Calculated properties

SiO₂(101) (α-cristobalite, single SiOH: 4.9 nm⁻²), C atom (in C9H24HfN3O3; bonded to 2 H, N and C; one of 2 alike) of the adsorbed product of the step O-Hf(NEtMe)3* + O3 → O-Hf(NEtMe)2(NMeCHMe-OOOH)* (earlier: Hf(NEtMe)4 binds at O-H and loses NEtMe as HNEtMe), adsorbed at an areal density of 0.61/nm²; r²SCAN on r²SCAN+rVV10 geometries (remark: the product may have lower forms); Bader charge on C in the ground state: 0.40 e; final-state partial charge on C from Bader analysis, including the charge of the core hole: -0.73 e; screening electrons gained by the adsorbate with the core hole (Bader count, which overstates charge transfer): 0.08; initial-state C 1s CLS range over like atoms (max − min): 0.14 eV